Calculations on the reaction Si-O + HF → Si-F + H-O of one molecule with one Si-O bond in amorphous La2Si2O7 (at one 1.64 Å bond picked for a low product, with the attacked Si bonded to 4 O, and the leaving O to 1 Si and 2 La at angles of 96° and 108° to the bond) with PBE0-D3(BJ) on r2SCAN+rVV10 geometries (remark: a learned potential made the glass; the highest of 2 saddles; a higher saddle may lie on the way) yield a theoretical zone-center band gap of the transition-state supercell of 6.65 eV.
Calculations on the reaction Si-C + HBr → Si-Br + H-C of one molecule with one Si-C bond in a-SiC:H (42 at.% H, Si40C44H60) (single typical site, bond length 1.88 Å, first shell of target Si: 4 C, of leaving C: 2 H and 2 Si, angles to the bond at C: 107°, 108°, 111°) with r2SCAN+rVV10 (remark: the glass is a bond-switching model; a higher saddle may lie on the way) yield a theoretical zone-center band gap of the transition-state supercell of 2.38 eV.
Calculations on the reaction W-O + HF → W-F + H-O of one molecule with one W-O bond in amorphous WO3 (at one 1.76 Å bond picked for a low product, with the attacked W bonded to 5 O, and the leaving O to 2 W at an angle of 126° to the bond) with PBE0-D3(BJ) on r2SCAN+rVV10 geometries (remark: a learned potential made the glass; its cells are open ones, with large voids; the molecule falls apart with no barrier) yield a theoretical band gap Eg of the simulation cell (Γ point, product) of 4.30 eV.
Calculations on the reaction In-O + H2S → In-SH + H-O of one molecule with one In-O bond in amorphous InGaZnO4 (at one 2.13 Å bond picked as typical, with the attacked In bonded to 6 O, and the leaving O to 1 Ga and 2 In at angles of 98° and 136° to the bond) with PBE0-D3(BJ) on r2SCAN+rVV10 geometries (remark: a learned potential made the glass; the molecule falls apart with no barrier) yield a theoretical band gap Eg of the simulation cell (Γ point, product) of 3.19 eV.
Calculations on the reaction Si-O + HCl → Si-Cl + H-O of one molecule with one Si-O bond in amorphous SiO2 of ordinary density, built by bond switching (at one 1.64 Å bond picked for a low transition state, with the attacked Si bonded to 4 O, and the leaving O to 2 Si at an angle of 113° to the bond) with r2SCAN+rVV10 (remark: the glass is a bond-switching model) yield a theoretical gamma-point energy gap of the simulation cell before exposure to the molecule of 6.28 eV, a theoretical Γ-point band gap of the supercell in the pre-reaction complex of 5.99 eV, a theoretical zone-center band gap of the transition-state supercell of 5.12 eV and a theoretical band gap Eg of the simulation cell (Γ point, product) of 6.15 eV.
Calculations on the reaction Ta-O + H2S → Ta-SH + H-O of one molecule with one Ta-O bond in Ta2O5 (amorphous) (local geometry of one site selected for a low transition state: Ta–O 1.84 Å, Ta–O–Ta 141°, 6 O nearest neighbours at the attacked Ta, 2 Ta at the leaving O) with PBE0-D3(BJ) on r2SCAN+rVV10 geometries (remark: a learned potential made the glass) yield a theoretical gamma-point energy gap of the simulation cell before exposure to the molecule of 5.52 eV and a theoretical Γ-point band gap of the supercell in the pre-reaction complex of 4.91 eV.
With r2SCAN+rVV10, we obtain for the reaction Si-C + H2S → Si-SH + H-C of one molecule with one Si-C bond in SiCO glass without hydrogen (carbon content 9 at.%, represented by Si42C10O64) (at one 1.97 Å Si–C bond picked for a low product, with the attacked Si bonded to 3 O and 1 C, and the leaving C to 4 Si at 100°, 110° and 111° to the bond) (remark: the glass is a bond-switching model) a theoretical gamma-point energy gap of the simulation cell before exposure to the molecule of 5.29 eV, a theoretical Γ-point band gap of the supercell in the pre-reaction complex of 4.33 eV and a theoretical band gap Eg of the simulation cell (Γ point, product) of 4.86 eV.
With r2SCAN+rVV10, we obtain for the reaction Ge-O + HBr → Ge-Br + H-O of one molecule with one Ge-O bond in GeO2 (amorphous) (local geometry of one site selected for a low transition state: Ge–O 1.74 Å, Ge–O–Ge 131°, 4 O nearest neighbours at the attacked Ge, 2 Ge at the leaving O) (remark: a learned potential made the glass; the attacked bond doesn't fully break) a theoretical band gap Eg of the simulation cell (Γ point, product) of 2.23 eV.